| compound | symmetry | system | theory | remark | net magnetic moment [μB/atom] | measured |
|---|---|---|---|---|---|---|
| Fe3Ni | - | (111)-oriented slab, around 8 angstroms thick, outermost iron swapped out for platinum | DFT (PBE) | - | 1.31 | - |
| NiAg | - | (110)-oriented slab, around 8 angstroms thick, outermost silver swapped out for gold | DFT (PBE) | - | 0.19 | - |
| CoFe | Imma | (001) surface, 15.9 Å film | DFT (PBEsol) | - | 2.20 | - |
| CoTe2 | - | (010) film, about 9 Å thick, with Se for the outermost Te | DFT (PBE) | - | 0.14 | - |
| (1 1 0) fcc Co surface | - | 8.6 Å thin film | DFT-LDA | - | 1.65 | - |
| Rh3Co7Ru2 | P321 | - | DFT (PBEsol) | - | 0.71 | - |
| (1 0 0) FeCoB2 surface | Pmn2_1 | 4.5 Å thin film | DFT (PBE) | - | 0.37 | - |
| CrF3 | R-3c | - | AM05 | - | 0.75 | - |
| YFePt4 | P-6m2 | - | DFT-LDA | - | 0.43 | - |
| Fe2CoNi | P4/mmm | - | DFT (r2SCAN) | - | 2.11 | - |
| Co2PdNi | R-3m | - | DFT (PBEsol) | - | 1.05 | - |
| Fe3NiB2 | Fmm2 | (110) surface, 3.6 Å film | DFT (PBEsol) | - | 1.10 | - |
| NiPd | - | (110)-oriented slab, approx. thickness: 8 Å, orientation: {100} (parent cubic basis) | DFT (PBE) | - | 0.56 | - |
| Mn2AlB2 MAB phase | - | - | DFT (r2SCAN) | - | 0.19 | - |
| VSSe | P6_3mc | two-dimensional structure, layer count 2 | DFT-LDA | - | 0.21 | - |
| (1 0 0) TiVO4 surface | Pmn2_1 | 7.4 Å thin film | PBE+U | - | 0.17 | - |
| CuNi3 | - | (111)-oriented slab, around 8 Å in thickness | AM05 | - | 0.40 | - |
| (1 0 0) CoNiCu surface | Imm2 | 6.1 Å thin film | DFT (PBE) | - | 0.82 | - |
| Fe4Ni | I4/mmm | - | DFT (PBE) | - | 2.23 | Fe0.8Ni0.2 (alloy): saturation moment per atom 2.22 μB |
| Li2CoTiO4 | C2/m | - | DFT (r2SCAN) | - | 0.38 | - |
| (1 0 0) Co3Pd surface | Imm2 | 6.4 Å thin film | DFT (PBE) | - | 1.47 | - |
| TiO2 | - | (110)-oriented slab, around 12 angstroms thick, outermost oxygen swapped out for selenium | DFT (PBEsol) | - | 0.03 | - |
| FePt | - | (110) film, about 8 Å thick, with Ni for the outermost Fe | WC | - | 1.12 | - |
| WRe2S6 | - | sheet | DFT-LDA | doubtful: the smearing may have much effect on the result | 0.00 | - |
| full-Heusler FeCo2In | - | - | DFT (PBEsol) | - | 1.27 | - |
| (1 1 0) Co2PtPd surface | Pmmm | 4.4 Å thin film | DFT (PBE) | - | 1.19 | - |
| MnFePtNi | P4mm | (110) surface, 5.7 Å film | DFT (r2SCAN) | - | 2.07 | - |
| (10-10) MnNbAs2 surface | P-3m1 | 12.4 Å thin film | DFT (PBE) | - | 0.83 | - |
| pyrochroite H2MnO2 | P-3m1 | - | DFT-LDA | not the ground state | 1.00 | - |
| CdFeBr4 | - | two-dimensional structure | DFT-LDA | - | 0.67 | - |
| TiTaCoAl3 | Amm2 | - | DFT (PBEsol) | - | 0.11 | - |
| CoSO | P3m1 | - | PBE+U | - | 0.34 | - |